Simulation summary

- amorphous mixed oxide of indium, gallium and zinc in the atomic proportions 10:1:1, O atom (bonded to 3 In at 2.06 to 2.13 Å), undefected host, quenched structure no. 1: HSE06 on r2SCAN geometries (remark: such values missed their lab check; a learned potential made the glass) nuclear quadrupole coupling constant C_Q of ¹⁷O 4.59 MHz
- 0°-aligned MoS2/MoS2 bilayer (bottom layer AbA, top layer BcB), P_⊥ = 2 GPa, sites bottom → top, anions uppercase: HSE06 on r2SCAN+rVV10 geometries (remark: not checked against measurements) VB splitting at K (top two bands) 86 meV, change in average atomic-site electrostatic potential from the bottom layer to the top layer -75.7 mV